Task: estimate the PBE result for BaNi2As2 (C2/m) (+2% biaxial strain in the (001) plane).
Answer: lattice constant a 12.70 Å, lattice constant b 4.253 Å, lattice constant c 4.148 Å, density 6.388 g/cm³, mean distance to the nearest neighbour 2.587 Å and shortest distance from Ba to its first shell of neighbours 3.507 Å

Task: estimate the PBE result for delafossite PdCoO2 (+1.2% [11-20] uniaxial strain).
Answer: lattice constant a 2.861 Å, lattice constant c 17.81 Å, density 7.724 g/cm³, mean distance to the nearest neighbour 1.934 Å, shortest distance from Pd to its first shell of neighbours 2.011 Å and longest distance from Pd to its first shell of neighbours 2.011 Å
In the lab, unstrained PdCoO2 (delafossite, R-3m) shows a = 2.83, c = 17.743 Å.